At the LDA level, calcium copper nitride (Ca$_2$CuN$_2$) [I4/mmm, No. 139] shows a N(E) within ~0.4 eV of E$_F$ of 0.602 states/eV per atom.
According to HSE, Te replacing Se (TeSe) (site 2 of 2) in Cu$_2$CdSnSSe$_3$ [Cm, No. 8] (1 in 12) has a calculated HOMO-LUMO energy gap ΔE$_{HL}$ of 0.772 eV.
According to r²SCAN, Cu$_2$SiTe$_3$ [Cm, No. 8] has a N(E) within ~0.4 eV of E$_F$ of 0.157 states/eV per atom.
According to r²SCAN, Ba2H3I [P-3m1] has a calculated widest DOS gap near the Fermi level E$_F$ of 2.743 eV and a calculated HOMO-LUMO energy gap ΔE$_{HL}$ of 2.743 eV.